{"compound": "OH-terminated amorphous Al2O3 (7.2 OH nm⁻²)", "system": "MoCl5 adsorbed on a full inhibitor layer of benzoic acid (bound by PhCOOH + OH* → C7H5O2* + H2O; 4.5 per nm²), less one molecule per cell,, 1.11 nm² cell", "method": "transition-state theory on HSE06-D3(BJ)//r²SCAN+rVV10", "remark": "not checked against measurements; one patch of a glass that a learned potential made; the slab has a lower form; with estimated vibrations", "Arrhenius activation energy of molecular desorption (400 °C) [eV]": 0.74, "log10 of the rate constant of molecular desorption in s⁻¹ (250 °C)": 9.4, "log10 of the rate constant of molecular desorption in s⁻¹ (400 °C)": 11.0, "log10 of the rate constant of molecular desorption in s⁻¹ (550 °C)": 12.0}
{"compound": "OH-terminated amorphous SiO2 (4.1 OH nm⁻²)", "system": "MoCl5 adsorbed on a full inhibitor layer of (dimethylamino)dimethyl(octyl)silane (bound by SiMe2(nOct)(NMe2) + H* → SiC10H23* + C2H7N; 2.8 per nm²), 1.45 nm² cell", "method": "transition-state theory on rev-vdW-DF2//r²SCAN+rVV10", "remark": "not checked against measurements; one patch of a glass that a learned potential made; the slab has a lower form; with estimated vibrations", "Arrhenius activation energy of molecular desorption (400 °C) [eV]": 0.65, "log10 of the rate constant of molecular desorption in s⁻¹ (250 °C)": 10.2, "log10 of the rate constant of molecular desorption in s⁻¹ (400 °C)": 11.6, "log10 of the rate constant of molecular desorption in s⁻¹ (550 °C)": 12.5}
{"compound": "bare W(110) surface", "system": "WF6 adsorbed on a full inhibitor layer of butanethiol (bound by BuSH → C4H9S* + ½ H2; 6.1 per nm²), 1.48 nm² cell", "method": "transition-state theory on rev-vdW-DF2//r²SCAN+rVV10", "remark": "not checked against measurements; the adsorbed precursor is ionized, so this holds only at about one per cell; with estimated vibrations", "Arrhenius activation energy of molecular desorption (400 °C) [eV]": 0.63, "log10 of the rate constant of molecular desorption in s⁻¹ (250 °C)": 9.3, "log10 of the rate constant of molecular desorption in s⁻¹ (400 °C)": 10.7, "log10 of the rate constant of molecular desorption in s⁻¹ (550 °C)": 11.6}
{"compound": "AlN(0001), with NH2 on three in four of the top Al atoms and NH3 on the rest, carrying the product of N-H* + Mo(NMe2)4 → N-Mo(NMe2)3* + HNMe2", "system": "H2 adsorbed, 1.00 nm² cell", "method": "transition-state theory on rev-vdW-DF2//r²SCAN+rVV10", "remark": "not checked against measurements; its electronic state is in doubt; the polar slab has an unscreened field; the precursor's own reaction is doubtful; the reference surface relaxed to a lower form", "Arrhenius activation energy of molecular desorption (250 °C) [eV]": 0.01, "log10 of the rate constant of molecular desorption in s⁻¹ (150 °C)": 12.3, "log10 of the rate constant of molecular desorption in s⁻¹ (250 °C)": 12.4, "log10 of the rate constant of molecular desorption in s⁻¹ (350 °C)": 12.4, "log10 of the rate constant of molecular desorption in s⁻¹ (450 °C)": 12.3}